First-principles data

AlAuY$_2$Te$_5$ in P3m1 (biaxially strained by +0.8% in the (10$\bar{1}$0) plane) was studied in rev-vdW-DF2, where its DOS within ~0.2 eV of E$_F$ equals 0.239 states/eV per atom, its ΔE vs. the undeformed cell equals 0.495 meV/atom and its mean in-plane stress σ$_∥$ (positive = tensile) equals 0.354 GPa.

C15 Ir$_2$La was studied in GGA-PBE (remark: doubtful), where its DOS within ~0.2 eV of E$_F$ equals 0.502 states/eV per atom.

OsPbPAs in P3m1 was studied in WC, where its DOS within ~0.2 eV of E$_F$ equals 0.628 states/eV per atom and its Fermi velocity averaged over the Fermi surface equals 4.651 10⁵ m/s.

TiBaPCl in R3m (with the lattice vectors of BaHfPCl) was studied in PW91 (remark: doubtful), where its DOS within ~0.2 eV of E$_F$ equals 0.609 states/eV per atom.

ReO3 in P6322 (-1.5% biaxial strain in the (0001) plane) was studied in GGA-PBEsol, where its DOS within ~0.2 eV of E$_F$ equals 0.219 states/eV per atom, its ΔE vs. the undeformed cell equals 4.792 meV/atom and its mean in-plane stress σ$_∥$ (positive = tensile) equals -4.559 GPa.

SnTiBa$_2$Se$_6$ in P4/mmm was studied in r2SCAN meta-GGA (remark: doubtful), where its DOS within ~0.2 eV of E$_F$ equals 0.365 states/eV per atom.

NiZrSi$_2$ in Pmn2$_1$ (biaxially strained by -0.5% in the (010) plane) was studied in GGA-PBE, where its DOS within ~0.2 eV of E$_F$ equals 0.301 states/eV per atom, its ΔE vs. the undeformed cell equals 0.497 meV/atom and its mean in-plane stress σ$_∥$ (positive = tensile) equals -1.169 GPa.

Within GGA-PBE, TlLiGe in P6$_3$mc is found to have a DOS within ~0.2 eV of E$_F$ of 0.178 states/eV per atom.

Within optB88-vdW, Sn$_2$S$_2$SeTe in P3m1 is found to have a DOS within ~0.2 eV of E$_F$ of 0.287 states/eV per atom.

Within LDA (VWN), Pt$_4$NiCo$_3$ in Im$\bar{3}$m is found to have a DOS within ~0.2 eV of E$_F$ of 1.926 states/eV per atom, a spin polarisation of the electronic states near the Fermi level of -78.96 % and a highest spin magnetic moment among all atomic sites of 1.958 μB.

HfTe$_2$ in P$\bar{3}$m1 was studied in DFT-LDA, where its DOS within ~0.2 eV of E$_F$ equals 0.312 states/eV per atom and its Fermi velocity averaged over the Fermi surface equals 5.599 10⁵ m/s.

Within optB88-vdW, WSiC$_2$ in P6$_3$mc (+3% uniaxial deformation along [11$\bar{2}$0], cell otherwise fixed) is found to have a DOS within ~0.2 eV of E$_F$ of 0.339 states/eV per atom.

Within GGA-PBEsol, HfZr4C2O3 in R-3m is found to have a DOS within ~0.2 eV of E$_F$ of 0.404 states/eV per atom.

Within r2SCAN meta-GGA, HgLiNa in P$\bar{6}$m2 is found to have a DOS within ~0.2 eV of E$_F$ of 0.494 states/eV per atom and a Fermi velocity averaged over the Fermi surface of 7.319 10⁵ m/s.

Within GGA-PBEsol, MnCoPd3Pt3 in Pmm2 (on the lattice of MnCoPd3Ni3) is found to have a DOS within ~0.2 eV of E$_F$ of 1.172 states/eV per atom, a spin polarisation of the electronic states near the Fermi level of -32.58 % and a highest spin magnetic moment among all atomic sites of 3.560 μB.

LaTi2S4I in P4/mmm (on the lattice of YTi2S4I) was studied in GGA-PBE, where its DOS within ~0.2 eV of E$_F$ equals 0.525 states/eV per atom.

Co$_2$BaAs$_2$ in I4/mmm (with the lattice vectors of SrCo$_2$As$_2$) was studied in GGA-PBE, where its DOS within ~0.2 eV of E$_F$ equals 0.714 states/eV per atom, its spin polarisation of the electronic states near the Fermi level equals 24.79 % and its highest spin magnetic moment among all atomic sites equals 0.494 μB.

When K (Im-3m) is measured, the Young's modulus is 3.4 GPa. When K (phase not stated) is measured, the shear modulus is 1.3 GPa (90 K, low reliability). Within GGA-PBEsol, K in Fm-3m is found to have a DOS within ~0.2 eV of E$_F$ of 0.755 states/eV per atom, a Fermi velocity averaged over the Fermi surface of 8.123 10⁵ m/s, a G$_H$ of 1.34 GPa, an aggregate Young's modulus Y (VRH) of 3.60 GPa, a c$_{11}$ of 4.32 GPa and a c$_{12}$ of 3.51 GPa.

Within DFT-LDA, PtCsGe$_3$ in I4mm (remark: doubtful) is found to have a DOS within ~0.2 eV of E$_F$ of 0.418 states/eV per atom.

Within PBE+D3(BJ), MoTiS$_2$Se$_2$ in P3m1 (remark: doubtful) is found to have a DOS within ~0.2 eV of E$_F$ of 0.197 states/eV per atom.

Pt3PdGeSi3 in Pm was studied in vdW-DF2, where its DOS within ~0.2 eV of E$_F$ equals 0.304 states/eV per atom.

HfWO4 in P4/mmm (-0.75% uniaxial strain along [001]) was studied in WC, where its DOS within ~0.2 eV of E$_F$ equals 0.644 states/eV per atom.

Within optB88-vdW, Pt3TeSe5 in P3m1 is found to have a DOS within ~0.2 eV of E$_F$ of 0.269 states/eV per atom.

Al$_2$YTiO$_6$ in P4/mmm was studied in GGA-PBEsol, where its DOS within ~0.2 eV of E$_F$ equals 0.286 states/eV per atom, its spin polarisation of the electronic states near the Fermi level equals 99.84 % and its highest spin magnetic moment among all atomic sites equals 0.882 μB.

Within GGA-PBEsol, Ti$_2$CN in R$\bar{3}$m (biaxially strained by +2% in the (0001) plane) is found to have a DOS within ~0.2 eV of E$_F$ of 0.325 states/eV per atom, a Fermi velocity averaged over the Fermi surface of 5.935 10⁵ m/s, a ΔE vs. the undeformed cell of 13.75 meV/atom and a mean in-plane stress σ$_∥$ (positive = tensile) of 11.38 GPa.

Within GGA-PBEsol, NiCo$_5$Si$_3$ in Amm2 (with the lattice vectors of Pt$_5$NiSi$_3$) is found to have a DOS within ~0.2 eV of E$_F$ of 1.230 states/eV per atom, a spin polarisation of the electronic states near the Fermi level of -74.73 % and a highest spin magnetic moment among all atomic sites of 1.390 μB.

Within optB88-vdW, dhcp Al (under an applied pressure of 3 GPa) is found to have a DOS within ~0.2 eV of E$_F$ of 0.399 states/eV per atom and a Fermi velocity averaged over the Fermi surface of 13.11 10⁵ m/s.

Within GGA-PBEsol, Ag2NiSn in F-43m (-1% uniaxial strain along [001]) is found to have a DOS within ~0.2 eV of E$_F$ of 0.416 states/eV per atom, a Fermi velocity averaged over the Fermi surface of 8.024 10⁵ m/s, a ΔE vs. the undeformed cell of 0.261 meV/atom and an axial stress under uniaxial loading (tensile positive) of -0.253 GPa.

Within r2SCAN meta-GGA, NbP in P$\bar{6}$m2 is found to have a DOS within ~0.2 eV of E$_F$ of 0.233 states/eV per atom and a Fermi velocity averaged over the Fermi surface of 3.405 10⁵ m/s.

Within r2SCAN meta-GGA, Ga3In2Sb5 in R3m (remark: doubtful) is found to have a DOS within ~0.2 eV of E$_F$ of 0.013 states/eV per atom.

Within optB86b-vdW, Co$_2$RhIr in Cm (+2% uniaxial deformation along [010], cell otherwise fixed) is found to have a DOS within ~0.2 eV of E$_F$ of 1.479 states/eV per atom, a Fermi velocity averaged over the Fermi surface of 3.017 10⁵ m/s, a spin polarisation of the electronic states near the Fermi level of -7.60 % and a highest spin magnetic moment among all atomic sites of 1.196 μB.

Within r2SCAN meta-GGA, AuCd-type IrMo (-2% strain applied along the [010] axis) is found to have a DOS within ~0.2 eV of E$_F$ of 0.665 states/eV per atom, a Fermi velocity averaged over the Fermi surface of 5.896 10⁵ m/s, a ΔE vs. the undeformed cell of 11.54 meV/atom and an axial stress under uniaxial loading (tensile positive) of -12.94 GPa.